Q: What does HISS give for near-interface N_O plus H in an a-HfO2/a-InGa3Zn2O8 stack (2.3 Å into the amorphous InGa3Zn2O8 from interface 1) (remark: one site in one model; a metastable level in HSE06; the passivant doesn't stay bonded at the defect; includes a wider rearrangement of the stack; its depth differs with its charge; the same calculation in HSE06 missed its lab check)?
A: The transition level above valence band of amorphous InGa3Zn2O8 (+4/+2) is 2.65 eV.

Q: What does r2SCAN give for interstitial B near the interface of amorphous Al2O3 on amorphous InGa3Zn2O8 (1.4 Å into the amorphous InGa3Zn2O8 from interface 2, bonded to 4 O at charge +3, bonded to 1 Ga + 2 O at charge +1) (remark: one site in one model; one charge is only metastable; the glass itself may hold the carrier; includes a wider rearrangement of the stack; the defect moves or rebonds away from this site; not converged with the cell's size; an unsure charge correction; its depth differs with its charge; the same calculation in HSE06 missed its lab check)?
A: The transition level above valence band of amorphous InGa3Zn2O8 (+3/+1) is 2.40 eV.